DFT results

PBEsol run on Al2Ga4As5Sb (#156) (remark: doubtful) finished: lattice thermal conductivity along the c axis at 300 K = 14.58 W/(m K)
PBEsol run on PtRh5 (#65) finished: bulk modulus = 295 GPa
vdW-DF-cx run on NiCo3AgNb (#160), under biaxial strain of -0.75% in the (0001) plane finished: density of states within about 0.2 eV of the Fermi level = 1.051 states/eV per atom, spin polarisation near the Fermi level = -46.00 %, largest spin moment on one atom = 0.985 μB
LDA run on Ge2MoSiO6 (#146) finished: density of states within about 0.4 eV of the Fermi level = 0.347 states/eV per atom, spin polarisation near the Fermi level = 82.38 %, largest spin moment on one atom = 1.520 μB
SG4 run on Sc2InGaO6 (P-3m1), -3% uniaxial strain along [0001] finished: lowest optical phonon at the zone centre (negative if imaginary) = 70.89 cm⁻¹
optB88-vdW run on NbAuAl2 (P4/mmm) finished: formation energy = -0.43 eV per atom
PBEsol run on VMoPtNi (Pmmm) finished: lowest optical phonon at the zone centre (negative if imaginary) = 122.8 cm⁻¹, electron-phonon coupling constant λ = 0.529, electrons' mean free path at 300 K = 5.241 nm
SevenNet-0 (machine-learned potential) run on Sn4S2SeTe (I-4m2), at 1.5 GPa finished: volume = 26.8 Å³ per atom